Computed values

crystal, symmetry, system, method, result
hafnium titanate, "I4̄m2, No. 119", "Nb at the Ti position (Nb_Ti), biaxial ε∥ = -1.6% on (001), doping level 1/5", PBEsol, ΔE_sub 1.36 eV
Al₂GaInSb₄, "P222, No. 16", "Cd at the In position (Cd_In), Cd doping level: 25%", PBEsol, a 3.147 Å; b-axis length 7.747 Å; unit-cell edge length c 7.807 Å; mean dopant–neighbour distance over the 6 closest atoms 3.002 Å; ΔV/V (per-atom volumes) -0.417 %